Computed values

compound  symmetry  theory  result
BAs  P6₃mc, #186  the study of doping limits (r2SCAN+rVV10, against HSE06's band edges)  p-type Fermi-level pinning energy above the valence-band maximum -1.09 eV; n-type doping limit (E_CBM − E_F) -0.02 eV
Y₆PtCl₁₀  P1̄, #2  the study of doping limits (r2SCAN+rVV10, against HSE06's band edges)  p-type Fermi-level pinning energy above the valence-band maximum -0.74 eV